Computed values

compound; case; theory; remark; ΔH_rxn at 298 K [kJ mol⁻¹]
gas-phase reaction CH3CCC(CH3)O → CH3CCCO + CH3; -; rev-vdW-DF2//PBE0-D3(BJ); -; 321.0
the gas-phase reaction Ni(tmeda)Cl2 → Ni(tmeda)Cl + Cl; tmeda: tetramethylethylenediamine; RPBE//PBE0-D3(BJ); not checked against measurements; 286.6